{"compound": "amorphous gallium-zinc oxide (1:1 Ga:Zn)", "system": "Zn atom (bonded to 4 O; 3.32 Å from the defect) at an O vacancy (charge 0; the missing O was bonded to 2 Ga and 1 Zn; nearest metals Ga at 1.2 Å, Ga at 1.7 Å, Zn at 2.7 Å, Ga at 3.1 Å and Zn at 3.3 Å)", "method": "DFT (r2SCAN)", "remark": "not checked against measurements; a learned potential made the glass; with the core hole its sign may differ", "initial-state contribution to the Zn 1s binding energy shift from the average over Zn atoms in the defect-free film [eV]": 0.19, "initial-state ΔBE(Zn 1s) vs. the same atom without the defect [eV]": 0.17}
{"compound": "gas-phase silylation TaH3Cp2 + Si2H6 → TaH2(SiH3)Cp2 + SiH4", "method": "ωB97X-D3(BJ)", "molar reaction entropy ΔrS at T = 298 K and p = 1 bar [J/(mol K)]": -15.9, "reaction zero-point energy change ΔE_ZPE [kJ mol⁻¹]": 2.0}
{"compound": "slab model of the monoclinic Hf0.5Zr0.5O2 (-111) surface (P21/c, free-standing, 6 cation layers)", "system": "Hf and Zr in alternate planes, bare, doped with 1 Ta for Hf and 1 N for O per 44 Å² cell, dopants in the second cation layer", "method": "r2SCAN+rVV10", "remark": "not checked against measurements", "layer-resolved mean bond-vector change on doping, cation layer 1 from the dopant side [Å]": 0.08, "layer-resolved mean bond-vector change on doping, cation layer 2 from the dopant side [Å]": 0.10, "layer-resolved mean bond-vector change on doping, cation layer 3 from the dopant side [Å]": 0.04, "layer-resolved mean bond-vector change on doping, cation layer 4 from the dopant side [Å]": 0.02, "layer-resolved mean bond-vector change on doping, cation layer 5 from the dopant side [Å]": 0.01, "layer-resolved mean bond-vector change on doping, cation layer 6 from the dopant side [Å]": 0.00}
{"compound": "polar orthorhombic (Pca21) HfO2 with Al on 3.12% of the cation sites and V on 3.12% of the cation sites", "system": "stress-free, one quasi-random Hf30AlVO64 cell, uniform polarization reversal with the polar and spacer layers swapping roles", "method": "r2SCAN+rVV10", "remark": "not checked against measurements", "energy barrier for polarization reversal [meV per formula unit]": 51.0, "end-point energy difference of the switching path (final minus initial) at fixed dopant arrangement [meV per formula unit]": -3.0, "half the switched polarization along c [μC/cm2]": 47.4}
{"compound": "amorphous Ga-Zn oxide (Ga:Zn = 2:1)", "system": "O atom (bonded to 2 Ga and 1 Zn; 3.14 Å from the defect) at an O vacancy with one H 2.0 Å away (charge -1; as H on metal; the missing O was bonded to 2 Ga and 2 Zn; the metals nearest to the vacant site are Ga at 1.5 Å, Zn at 1.6 Å, Ga at 2.0 Å, Zn at 2.7 Å and Zn at 2.8 Å)", "method": "HSE06 on r2SCAN geometries", "remark": "such values missed their lab check; a learned potential made the glass; metals trap two of the electrons", "electric quadrupole coupling constant C_Q of the O-17 nucleus [MHz]": 3.66}
{"compound": "CH4* → CH3* + H* over the clean Al-terminated D023-ZrAl3(110) surface", "method": "RPBE//rev-vdW-DF2", "remark": "not checked against measurements", "reaction energy with each species adsorbed separately [eV]": 0.30}
{"compound": "bare Ti(0001)", "system": "ordered monolayer of the carboxylic acid C5H10O2 (R-COOH → RCOO* + ½ H2, R = butyl), 5.39 molecules per nm², 2 per cell", "method": "optB88-vdW on rev-vdW-DF2 geometries", "remark": "this kind of calculation missed its lab check; r2SCAN+rVV10's magnetism here may be an artefact; such changes were mostly too negative; noisy by about 0.05 eV; a carboxylate has bent over, and binds through its carbon too; without spin, though the layer may be magnetic", "Φ_coated − Φ_uncoated [eV]": -1.35}
{"compound": "amorphous oxide with a metal composition of In:Ga:Zn = 1:3:6", "system": "O atom (neighbours Ga at 1.89 Å (which has 5 O), Zn at 1.95 Å (4 O), Zn at 2.12 Å (4 O), Ga at 2.17 Å (4 O); 2.84 Å from the defect) at an O vacancy with one H 2.4 Å away (charge 0; as H on metal; the missing O was bonded to 1 Ga and 2 Zn; the metals nearest to the vacant site are Zn at 1.6 Å, Ga at 1.8 Å, Ga at 2.7 Å, Zn at 2.9 Å and Zn at 3.4 Å)", "method": "DFT (r2SCAN)", "remark": "a learned potential made the glass; this form is never the stable one in HSE06", "s contribution to the local spin moment in the PAW sphere [electrons]": 0.007, "on-site p spin magnetisation within the PAW radius [electrons]": 0.066}